## reaction ring-C6* → chain-C6* on Si-terminated C54-TiSi2(111), chain-C6: a chain of bare carbon atoms, ring-C6: a ring of bare carbon atoms
harmonic transition-state theory on rev-vdW-DF2 results
remark: this method missed its lab check on barriers; the surface itself rearranges
log10 of the forward rate constant in s⁻¹ (200 °C): 2.7
log10 of the forward rate constant in s⁻¹ (300 °C): 4.6
log10 of the forward rate constant in s⁻¹ (400 °C): 6.0
log10 of the backward rate constant in s⁻¹ (300 °C): -3.7

## LaF3 surface with (0001) orientation, ligand transfer F* + HCl → Cl* + HF, which hands Cl to a top La atom (originally bonded to 9 F), 1.33 nm² supercell
transition-state theory on r²SCAN+rVV10 results
remark: this method missed its lab check on barriers; the products lie above the transition state
log10 of the rate constant of crossing the barrier in s⁻¹ (from the adsorbed state, 150 °C): 10.4
log10 of the rate constant of crossing the barrier in s⁻¹ (from the adsorbed state, 250 °C): 10.8
log10 of the rate constant of crossing the barrier in s⁻¹ (from the adsorbed state, 350 °C): 11.0

## amorphous SiO2 surface model (OH coverage = 4.1 nm⁻²), band of the antisymmetric Si-O stretch of O bonded to two Si (the lower in wavenumber of 2 such; one mode per cell) at the reacting site after the step O-H* + O-SiCl3* → (O)2SiCl2* + HCl (earlier: SiCl4 binds at O-H and loses Cl as HCl), 1.5 nm² surface cell
r²SCAN+rVV10 results
remark: not checked against measurements; one small patch, and a learned potential made the glass; the product may have lower forms
infrared intensity (per cell, field normal to the surface): 130 km/mol

## amorphous HfO2 film surface with an areal OH density of 6.7/nm², reaction O-H* + Hf(MeCp)2Me2 → O-Hf(MeCp)2Me* + CH4 (Hf(MeCp)2Me2 = dimethylbis(methylcyclopentadienyl)hafnium) at a full inhibitor layer of (dimethylamino)trimethylsilane (bound by SiMe3(NMe2) + H* → SiC3H9* + C2H7N; 2.5 per nm²), surface cell area 1.19 nm²
optB88-vdW//r²SCAN+rVV10 results
remark: not checked against measurements; a surface atom is drawn up, over an unknown barrier; an unconfirmed saddle; one patch of a glass that a learned potential made
transition-state energy (relative to the separated reactants): 1.23 eV
activation barrier (from the adsorbed state): 2.25 eV
shift of the transition-state energy by the inhibitor (inhibited less uninhibited surface, each at its best site): 1.82 eV

## the reaction CH2NC(CH3)NC* → CHNC(CH3)NC* + H* on Ir(111)
rev-vdW-DF2 results
C-H distance in the transition state (breaking bond): 1.45 Å
magnitude of the transition state's imaginary frequency (rigid slab): 665 cm-1
net Bader charge on the adsorbate in the transition state: -0.55 e
zero-point correction to the forward barrier: -0.14 eV

## amorphous In-Ga-Zn oxide (In:Ga:Zn = 1:3:6), O atom (bonded to 1 Ga and 3 Zn; 3.94 Å from the defect) at interstitial H (charge -1; as a hydroxyl; nearest metals Zn at 2.4 Å, Zn at 2.4 Å, Zn at 2.6 Å, Zn at 2.7 Å and In at 2.7 Å)
r²SCAN results
remark: not checked against measurements; a learned potential made the glass; it may ionize in a larger cell; metals trap two of the electrons, and in HSE06 such forms are almost never as stable as charge +1; without the cell's charged background, about 0.2 eV higher per unit of positive charge; with the core hole its sign may differ
initial-state O 1s binding-energy shift (relative to its element's mean in the defect-free film): 0.29 eV
initial-state O 1s binding-energy shift (relative to the same atom without the defect): 0.00 eV

## interstitial Ag near the a-HfO2/a-In3GaZn2O8 interface, 0.5 Å into the amorphous In3GaZn2O8 from interface 2, bonded to 4 O at charge +3, bonded to 3 O + 1 Zn at charge +1
HSE06 results
remark: one site in one model; the glass itself may hold the carrier; includes a wider rearrangement of the stack; this method missed its lab check
transition level above valence band of amorphous In3GaZn2O8 (+3/+2): 0.74 eV
transition level below conduction band of amorphous In3GaZn2O8 (+3/+2): 1.53 eV
transition level above valence band of amorphous HfO2 (+3/+2): 0.72 eV
transition level below conduction band of amorphous HfO2 (+3/+2): 4.84 eV
transition level above valence band of amorphous In3GaZn2O8 (+2/+1): 0.90 eV
transition level below conduction band of amorphous In3GaZn2O8 (+2/+1): 1.36 eV

## pristine anatase TiO2(101), ordered monolayer of the alcohol C12H26O (R-OH → RO* + H*, R = dodecyl, H* on a surface anion)
BEEF-vdW on rev-vdW-DF2 geometries results
remark: this kind of calculation missed its lab check; at one density or more, protons moved, so the layer isn't quite the equation's product
packing density with the lowest energy per molecule (out of 2.58, 3.45 and 5.17): 3.45 molecules/nm²

## otherwise H-covered Si(001)-2×1, reaction C2H2(g) → C2H2* (addition to dangling bonds; one C atom bonds to each site) at the two atoms of one dimer (bare Si and bare Si), 2.36 nm² cell
r²SCAN+rVV10 results
remark: this method missed its lab check on barriers; no saddle was found; the barrier from the intact adsorbed state is unknown
activation barrier (from the start of the path): 0.00 eV

## a-Si3N4 surface bearing 4.3 NH2 groups and 4.3 NH groups per nm², reaction Hacac → acac* + H* (by O-H scission, opening one of the surface's Si-N bonds; Hacac = acetylacetone (enol)), surface cell area 1.16 nm²
r²SCAN+rVV10 results
remark: its edge-sharing tetrahedra may be unusually reactive; one patch of a glass that a learned potential made; the slab has a lower form
length of the new H-N bond in the product: 1.01 Å
length of the new O-Si bond in the product: 1.71 Å

## amorphous InGaZnO4 of low density (5.24 g/cm³), O atom (bonded to 4 In at 2.11 to 2.38 Å), defect-free, quenched sample 2
HSE06 on r²SCAN geometries results
remark: such values missed their lab check; a learned potential made the glass
quadrupole coupling C_Q of ¹⁷O: 2.89 MHz

## non-crystalline In–Ga–Zn oxide with [In]:[Ga]:[Zn] = 3:1:2, Zn atom (bonded to 4 O; 3.54 Å from the defect) at interstitial H (charge -1; as H on metal; nearest metals In at 1.8 Å, Ga at 2.2 Å, Zn at 2.3 Å, In at 3.1 Å and In at 3.3 Å)
HSE06 on r²SCAN geometries results
remark: such values missed their lab check; a learned potential made the glass; usually not the lowest form at this charge
quadrupole coupling C_Q of ⁶⁷Zn: -19.6 MHz